Formula, Symmetry, Case, Functional, Remark, Result
wurtzite AlN, #186, "aluminum self-interstitial, net spin 0 μB at charge +1 and 1 μB at charge 0", DD-r2SCAN, such values missed their lab check, "relaxation energy (charge +1, from the geometry of charge 0) 1.06 eV; Huang Rhys factor (charge +1, from the geometry of charge 0) 27; effective phonon energy (charge +1, along the +1/0 configuration coordinate) 34 meV; relaxation energy (charge 0, from the geometry of charge +1) 1.03 eV; Huang Rhys factor (charge 0, from the geometry of charge +1) 23; effective phonon energy (charge 0, along the +1/0 configuration coordinate) 39 meV"
4H-SiC, P63mc, "N on C's site next to O on C's site, on the hexagonal site of C and the quasi-cubic site of C, net spin 1 μB at charge 0 and 0 μB at charge -1, in a metastable form at charge -1", DD-r2SCAN, one charge is never the lowest (negative U); such values missed their lab check, "relaxation energy (charge 0, from the geometry of charge -1) 1.00 eV; Huang Rhys factor (charge 0, from the geometry of charge -1) 27; effective phonon energy (charge 0, along the 0/-1 configuration coordinate) 35 meV; relaxation energy (charge -1, from the geometry of charge 0) 0.51 eV; Huang Rhys factor (charge -1, from the geometry of charge 0) 14; effective phonon energy (charge -1, along the 0/-1 configuration coordinate) 32 meV"
ordered Hf0.5Zr0.5O2, #7, "substitutional zinc on the hafnium site, net spin 1 μB at charge -1 and 0 μB at charge -2", HISS, one charge is never the lowest (negative U); such values missed their lab check, "relaxation energy (charge -1, from the geometry of charge -2) 1.47 eV; Huang Rhys factor (charge -1, from the geometry of charge -2) 43; effective phonon energy (charge -1, along the -1/-2 configuration coordinate) 30 meV; relaxation energy (charge -2, from the geometry of charge -1) 1.55 eV; Huang Rhys factor (charge -2, from the geometry of charge -1) 41; effective phonon energy (charge -2, along the -1/-2 configuration coordinate) 34 meV"
diamond cubic Si, -, "silicon-antimony pair (Si_i–Sb_Si), net spin 0 μB at charge +1 and 1 μB at charge 0, in a metastable form at charge +1 and 0", DD-r2SCAN, such values missed their lab check, "relaxation energy (charge +1, from the geometry of charge 0) 0.07 eV; Huang Rhys factor (charge +1, from the geometry of charge 0) 3.8; effective phonon energy (charge +1, along the +1/0 configuration coordinate) 20 meV; relaxation energy (charge 0, from the geometry of charge +1) 0.07 eV; Huang Rhys factor (charge 0, from the geometry of charge +1) 3.6; effective phonon energy (charge 0, along the +1/0 configuration coordinate) 20 meV"
cubic Y2O3, Ia-3, "Sb on Y's site, on the Y site with 6 O neighbours at a mean 2.28 Å, net spin 1 μB at charge -3 and 0 μB at charge -4", r2SCAN, it has rearranged away from the named sites; one charge is never the lowest (negative U); the same atoms are lower as another defect; such values missed their lab check, "relaxation energy (charge -3, from the geometry of charge -4) 0.97 eV; Huang Rhys factor (charge -3, from the geometry of charge -4) 33; effective phonon energy (charge -3, along the -3/-4 configuration coordinate) 23 meV; relaxation energy (charge -4, from the geometry of charge -3) 1.00 eV; Huang Rhys factor (charge -4, from the geometry of charge -3) 31; effective phonon energy (charge -4, along the -3/-4 configuration coordinate) 26 meV"
beta-Ga2O3, C2/m, "Se on O's site, on the O site with 3 Ga neighbours at a mean 1.91 Å, net spin 1 μB at charge +1 and 0 μB at charge 0", DD-r2SCAN, one charge is never the lowest (negative U); such values missed their lab check, "relaxation energy (charge +1, from the geometry of charge 0) 1.01 eV; Huang Rhys factor (charge +1, from the geometry of charge 0) 33; effective phonon energy (charge +1, along the +1/0 configuration coordinate) 24 meV; relaxation energy (charge 0, from the geometry of charge +1) 1.10 eV; Huang Rhys factor (charge 0, from the geometry of charge +1) 35; effective phonon energy (charge 0, along the +1/0 configuration coordinate) 26 meV"
zinc blende ZnS, -, "substitutional cobalt on the zinc site, net spin 3 μB at charge 0 and 2 μB at charge -1", HSE06, such values missed their lab check, "relaxation energy (charge 0, from the geometry of charge -1) 0.28 eV; Huang Rhys factor (charge 0, from the geometry of charge -1) 12; effective phonon energy (charge 0, along the 0/-1 configuration coordinate) 19 meV; relaxation energy (charge -1, from the geometry of charge 0) 0.26 eV; Huang Rhys factor (charge -1, from the geometry of charge 0) 11; effective phonon energy (charge -1, along the 0/-1 configuration coordinate) 19 meV"
sapphire (Al2O3), -, "vacancy-fluorine pair (V_O–F_O), net spin 0 μB at charge +1 and 1 μB at charge 0, in a metastable form at charge +1", DD-r2SCAN, such values missed their lab check, "relaxation energy (charge +1, from the geometry of charge 0) 1.80 eV; Huang Rhys factor (charge +1, from the geometry of charge 0) 41; effective phonon energy (charge +1, along the +1/0 configuration coordinate) 38 meV; relaxation energy (charge 0, from the geometry of charge +1) 1.86 eV; Huang Rhys factor (charge 0, from the geometry of charge +1) 38; effective phonon energy (charge 0, along the +1/0 configuration coordinate) 43 meV"